Compound; Symmetry; Case; measured; Theory; Result
Zr3N4; Pnma; -; Zr3N4 (cubic (c-Zr3N4), I-43d): density = 7.15 g/cm³; r2SCAN+rVV10; "density 6.34 g/cm³; energy above competing phases -37 meV/atom; cohesive energy 7.18 eV/atom"
orthorhombic Tl3Pb4Bi; Pmna, #53; -; -; r2SCAN+rVV10; volume 30.2 Å³/atom
triclinic Cu2Nb2O7; P-1, #2; -; -; r2SCAN+U; "Debye mean of the sound speeds 2.96 km/s; highest sound speed in any direction 6.95 km/s; lowest sound speed in any direction 2.09 km/s; acoustic impedance of a polycrystal 24.6 MRayl; least lattice thermal conductivity at 300 K by Cahill's model 0.94 W/(m K)"
tetragonal Ag2HgSnTe4; I-42m, #121; -; -; Boltzmann equation in r2SCAN+rVV10; "share of the lattice thermal conductivity that is tunnelling between modes at 300 K by the Boltzmann equation in r2SCAN 11.63 %; mean width of the phonons, as a share of their frequency, at 300 K by the Boltzmann equation in r2SCAN 6.27 %"
ferroelectric NaNO2; -; -; formation enthalpy = -359.4 kJ/mol, or -0.9312 eV/atom (298 K); r²SCAN; formation energy -0.93 eV/atom
tetragonal Mn2CoB2; P4/mbm, #127; -; -; r²SCAN; "shear modulus 160 GPa; Young's modulus 386 GPa"
tetragonal LiHf3N4; I4/mmm, #139; (001) surface; -; r²SCAN; surface energy 1.48 J/m2
Hf6ON2; P-31m; -; -; Meep, on r2SCAN; "wire-grid extinction ratio at 248 nm 31.3 dB; wire-grid transmittance at 248 nm 44 %"
cubic HfW7; Im-3m, #229; -; -; r²SCAN; formation energy 0.02 eV/atom
tetragonal ordered GaSb0.5P0.5; I-42d, #122; -; -; HSE06; theoretical band gap 1.58 eV
rhombohedral CdInAsS; R3m, #160; -; -; HSE06; theoretical band gap 0.89 eV
monoclinic As2S5; P21/c, #14; (100) surface; -; r2SCAN+rVV10; surface energy 0.15 J/m2